Simulation summary

amorphous InGaZnO4, H atom (neighbours Ga at 1.63 Å (which has 3 O), Zn at 1.77 Å (3 O); nearest O at 2.70 and 2.71 Å) at an O vacancy holding one H (charge 0; as H on metal; the missing O was bonded to 2 Ga and 1 Zn; nearest metals Zn at 1.8 Å, Ga at 1.9 Å, Ga at 1.9 Å, Zn at 3.2 Å and In at 3.3 Å) by LAK on r2SCAN geometries (remark: a learned potential made the glass; it may ionize in a larger cell; this form is never the stable one in HSE06) → net s spin on the atom (in its PAW sphere) 0.025 electrons
amorphous multicomponent oxide with In, Ga and Zn cations in a mole ratio of 1:3:2, Ga atom (neighbours O at 1.81, 1.87, 1.88 and 1.88 Å; nearest metal Zn at 2.89 Å; 3.08 Å from the defect) at interstitial H (charge 0; as H on metal; nearest metals Zn at 1.9 Å, In at 2.2 Å, Ga at 2.2 Å, Ga at 3.1 Å and Ga at 3.3 Å) by DFT-r2SCAN (remark: a learned potential made the glass; the structure isn't a minimum in HSE06; this form is never the stable one in HSE06) → net s spin on the atom (in its PAW sphere) -0.001 electrons, net p spin on the atom (in its PAW sphere) -0.003 electrons, net d spin on the atom (in its PAW sphere) 0.003 electrons
amorphous Ga-Zn-O with Ga:Zn = 1:5, Zn atom (neighbours O at 1.98, 2.01 and 2.02 Å; nearest metal Zn at 2.58 Å; 1.64 Å from the defect) with the most spin in its sphere at an O vacancy (charge +1; the missing O was bonded to 4 Zn; nearest metals Zn at 1.6 Å, Zn at 2.1 Å, Zn at 2.7 Å, Zn at 2.7 Å and Ga at 3.2 Å) by HSE06 on r2SCAN geometries (remark: a learned potential made the glass; this form is never the stable one in HSE06) → net s spin on the atom (in its PAW sphere) 0.072 electrons, net p spin on the atom (in its PAW sphere) 0.054 electrons, net d spin on the atom (in its PAW sphere) 0.015 electrons
amorphous multicomponent oxide with In, Ga and Zn cations in a mole ratio of 1:1:2, Ga atom (neighbours O at 1.81, 1.82 and 1.85 Å; nearest metal Zn at 3.08 Å; 2.2 Å from the defect) at an O vacancy (charge +1; the missing O was bonded to 2 Ga and 1 Zn; nearest metals Ga at 1.7 Å, Ga at 2.2 Å, Ga at 3.1 Å, Zn at 3.3 Å and Zn at 3.4 Å) by LAK on r2SCAN geometries (remark: a learned potential made the glass; this form is never the stable one in HSE06) → net s spin on the atom (in its PAW sphere) 0.032 electrons, net p spin on the atom (in its PAW sphere) 0.050 electrons, net d spin on the atom (in its PAW sphere) 0.010 electrons
amorphous multicomponent oxide with In, Ga and Zn cations in a mole ratio of 3:1:2, O atom (neighbours In at 2.06 Å (which has 5 O), In at 2.07 Å (4 O), In at 2.19 Å (6 O); 2.23 Å from the defect) at an O vacancy (charge +1; the missing O was bonded to 2 In and 1 Ga; nearest metals Ga at 1.7 Å, In at 2.1 Å, In at 2.4 Å, Ga at 3.4 Å and Zn at 3.5 Å) by HSE06 on r2SCAN geometries (remark: a learned potential made the glass; this form is never the stable one in HSE06) → net s spin on the atom (in its PAW sphere) 0.006 electrons, net p spin on the atom (in its PAW sphere) 0.053 electrons
amorphous In-Zn-O with In:Zn = 1:1, In atom (neighbours O at 2.15, 2.21, 2.30 and 2.31 Å; nearest metal Zn at 3.13 Å; 2.02 Å from the defect) with the most spin in its sphere at an O vacancy (charge +1; the missing O was bonded to 2 In and 1 Zn; nearest metals In at 2.0 Å, Zn at 2.1 Å, In at 2.3 Å, In at 3.1 Å and Zn at 3.8 Å) by LAK on r2SCAN geometries (remark: a learned potential made the glass; it may ionize in a larger cell; this form is never the stable one in HSE06) → net s spin on the atom (in its PAW sphere) 0.173 electrons, net p spin on the atom (in its PAW sphere) 0.085 electrons, net d spin on the atom (in its PAW sphere) -0.003 electrons
amorphous Ga-Zn-O with Ga:Zn = 5:1, Zn atom (neighbours O at 1.89, 1.91 and 1.93 Å; nearest metal Ga at 2.97 Å; 2.3 Å from the defect) at an O vacancy (charge +1; the missing O was bonded to 1 Ga and 2 Zn; nearest metals Ga at 1.9 Å, Zn at 2.3 Å, Zn at 2.5 Å, Ga at 3.3 Å and Ga at 3.5 Å) by LAK on r2SCAN geometries (remark: a learned potential made the glass; this form is never the stable one in HSE06) → net s spin on the atom (in its PAW sphere) 0.004 electrons, net p spin on the atom (in its PAW sphere) 0.010 electrons, net d spin on the atom (in its PAW sphere) 0.009 electrons
amorphous multicomponent oxide with In, Ga and Zn cations in a mole ratio of 1:1:4, Zn atom (neighbours O at 1.90, 1.95, 2.02 and 2.41 Å; nearest metal Zn at 2.74 Å; 3.15 Å from the defect) at an O vacancy holding one H (charge 0; as H on metal; the missing O was bonded to 4 Zn; nearest metals Zn at 1.5 Å, Zn at 2.3 Å, Zn at 2.9 Å, Zn at 3.1 Å and Zn at 3.2 Å) by DFT-r2SCAN (remark: a learned potential made the glass; it may ionize in a larger cell; this form is never the stable one in HSE06) → net s spin on the atom (in its PAW sphere) 0.007 electrons, net p spin on the atom (in its PAW sphere) 0.006 electrons, net d spin on the atom (in its PAW sphere) 0.013 electrons